Computed values

According to PET-OMat-S (machine-learned potential), the (1 0 0) facet of monoclinic Ta2Nb3N5 [C2, monoclinic] (20.7 Å thin film) has a surface energy σ of 2.71 J/m^2.
At the HSE06@PBE level, the (0 1 0) facet of monoclinic Rb4PdPtC4 [C2/m, monoclinic] (5.3 Å thin film) shows a VBM depth below vacuum of 2.13 eV.